Computed values

Q: What does DFT-PBE give for SnGeSi2O8 (P1) (uniaxial [001] strain of +1.5%, laterally clamped) (remark: doubtful)?
A: The hole mass (harmonic mean over directions) is 6.217 m_e.

Q: What does DFT-PBE give for Al3Ga3P2As4 (P3m1) ([1-100]–[0001] shear strain: +1.12%)?
A: The hole mass (harmonic mean over directions) is 0.207 m_e.

Task: estimate the DFT-PBE result for Ba3Al2HfO8 (Cm).
Answer: hole mass (harmonic mean over directions) 1.816 m_e

Task: estimate the revPBE+D3(BJ) result for AlInO3 (Cm) (remark: doubtful).
Answer: hole mass (harmonic mean over directions) 2.787 m_e